crystal  case  method  remark  activation energy of the vacancy hop relative to Ru's own (barrier difference less binding) [eV]
Sn substituted at the Ru position in non-crystalline Ru₇₂B₂₈  averaged over sites  r²SCAN  this method missed its lab check; a learned potential made the glass; some hops differ from the host atom's; only 1 site gave a value; sites were chosen for an easy hop of the host's atom  -1.37
Ga substituted at the Ru position in non-crystalline Ru₃₇Ta₃₇N₂₆  averaged over sites  PBEsol on r2SCAN geometries  not checked against measurements; a learned potential made the glass; some hops end in hardly any well; some hops differ from the host atom's; only 1 site gave a value; sites were chosen for an easy hop of the host's atom  -0.76
Zr on Ru's site in amorphous Ru70Ta30  mean over sites  r²SCAN  this method missed its lab check; a learned potential made the glass; some hops differ from the host atom's; only 2 sites gave a value; sites were chosen for an easy hop of the host's atom  -1.38
Hf substituted at the Ru position in non-crystalline Ru₇₀Ta₃₀  averaged over sites  RPBE on r2SCAN geometries  the same calculation in r2SCAN missed its lab check; a learned potential made the glass; some hops differ from the host atom's; only 2 sites gave a value; sites were chosen for an easy hop of the host's atom  -1.18